First-principles data

At the DFT (r2SCAN) level, an O dangling bond (backbond to one Ge) near the GeO2-on-Ge(110) interface (depth 1.6 Å from interface 1 into amorphous GeO2, EF at VBM(Ge), relative to gas-phase H2 molecules) (remark: one site in one model; the defect moves or rebonds away from this site; its rebonding leaves an atom further out short of a bond; not checked against measurements) shows a formation energy relative to the H-passivated site (q = 0) of 1.34 eV.